Within PBEsol, GaN: GaN with 2 C added and 1 N removed, structure 2b6ed6 is found to have a total energy change from the initial state of -0.49 eV.
Within PBEsol, a 10-µm-thick 2H-AlN drift layer doped to 5 × 10¹⁶ cm⁻³ is found to have a mixing energy relative to the binary end members of 0.0 meV atom⁻¹.